{"formula": "Cu-for-Ti substitution at the Σ = 5 (210)[001] symmetric tilt GB in rock-salt-structured TiN", "case": "most favorable segregation site, 1 solute per 0.80 nm²", "xc": "DFT (r2SCAN)", "distance between the copper solute and its closest nitrogen neighbor [Å]": 1.86, "distance between the copper solute and its closest titanium neighbor [Å]": 2.53, "Bader partial charge of the Cu impurity atom [e]": -0.20, "Voronoi atomic volume of segregated Cu [Å^3]": 14.7}